When LuNi4Ga2Al intermetallic in No. 166 is calculated with PBEsol, the softest optical mode frequency at q = 0 (negative if unstable) is 90.86 cm⁻¹. We ran MACE-MPA-0 (machine-learned potential) on Al3As2Sb in No. 71 and found that its softest optical mode frequency at q = 0 (negative if unstable) is 57.67 cm⁻¹. We ran PET-OMat-S (machine-learned potential) on the hafnium zirconium iron antimonide Hf3Zr3FeSb2 in No. 189 and found that its softest optical mode frequency at q = 0 (negative if unstable) is 79.53 cm⁻¹. We ran r2SCAN+D3(BJ) on C3H6N8O in No. 14 (pressurized to 4 GPa) and found that its softest optical mode frequency at q = 0 (negative if unstable) is 70.83 cm⁻¹. When Hg8SeTe7 in No. 42 is calculated with MACE-MPA-0 (machine-learned potential), the softest optical mode frequency at q = 0 (negative if unstable) is 23.12 cm⁻¹. We ran PBEsol on Y3Co2Zn intermetallic in No. 123 and found that its softest optical mode frequency at q = 0 (negative if unstable) is 62.96 cm⁻¹. We ran PBEsol on the sodium zirconium chloride NaZr2Cl6 in No. 162 and found that its softest optical mode frequency at q = 0 (negative if unstable) is -146.1 cm⁻¹. We ran PET-MAD-S 1.6 (machine-learned potential) on Ba3Li3CdAu4 in Cm and found that its softest optical mode frequency at q = 0 (negative if unstable) is 29.79 cm⁻¹. We ran PET-OMat-S (machine-learned potential) on Hf8NiCo3 intermetallic in No. 123 and found that its softest optical mode frequency at q = 0 (negative if unstable) is 28.42 cm⁻¹. When BaLaS2Cl in No. 129 is calculated with PET-MAD-S 1.6 (machine-learned potential), the softest optical mode frequency at q = 0 (negative if unstable) is 29.65 cm⁻¹. We ran MACE-MPA-0 (machine-learned potential) on Hf6SiAs2 in No. 143 and found that its softest optical mode frequency at q = 0 (negative if unstable) is 68.59 cm⁻¹. We ran r2SCAN on the cobalt aluminum silicide Co5Al4Si in No. 123 and found that its softest optical mode frequency at q = 0 (negative if unstable) is 108.7 cm⁻¹.